Calculated properties

| crystal | symmetry | case | theory | remark | result |
|---|---|---|---|---|---|
| Fr2As3 | Fmmm | - | PET-MAD-S 1.6 (machine-learned potential) | - | V/N 43 Å^3/atom |
| Sn2SrSe3 | P-3m1 | substitutional Cl on the Se site (Cl_Se) (next to 6 Sn), 1 in 12 | HSE06 | doubtful | calculated maximum gap around the Fermi energy 0.742 eV |
| Y2Al | Pnma | (001) surface, 14.1 Å film | PBEsol | - | vacuum work function 3.4 eV |
| cadmium polonide | F-43m | neutral Po antisite on the Cd site (Po_Cd), 32-atom cell, Cd-rich | PBEsol | - | formation enthalpy 2.7 eV |
| Cu2GeO3 | Cc | (010)-oriented surface, 15.9 Å film | vdW-DF2 | doubtful: the cells may differ in a second way, such as a distortion that only some of them made, so their differences needn't come from the stated change | VBM depth below vacuum 5.7 eV |
| Al2SbBi | I-42d | - | r2SCAN | - | calculated lowest direct band-gap energy E_dir 1.025 eV |
| CuCoRu2 | P-6m2 | (11-20)-oriented surface, 5.2 Å film | r2SCAN | - | vacuum work function 4.4 eV |
| Zr2FeIn | P4/mmm | (110) surface, 6.7 Å film | PBEsol+SOC | doubtful | maximum atom-resolved spin moment 0.438 μ_B |
| PdCo2 | P-62m | (10-10)-oriented surface, 11.7 Å film | r2SCAN | - | surface energy σ 1.9 J/m² |
| SrBaTe2 | R3m | - | PET-MAD-S 1.6 (machine-learned potential) | - | elastic stiffness constant C44 20.39 GPa; Poisson's ratio from the Hill-averaged bulk and shear moduli 0.272; polycrystalline longitudinal sound velocity 3.367 km s⁻¹; transverse sound velocity vt of the polycrystalline aggregate 1.883 km s⁻¹; Debye temperature from elastic wave velocities 181.5 K |
| Pd2PtTe6 | P-3m1 | neutral C interstitial (C_i), 36-atom cell, from the pure elements | rev-vdW-DF2 | doubtful: it includes the strain energy of another functional's geometry | formation enthalpy 4.3 eV |
| MgPSe3 | R-3 | - | HSE06+D3 | - | calculated lowest direct band-gap energy E_dir 3.076 eV |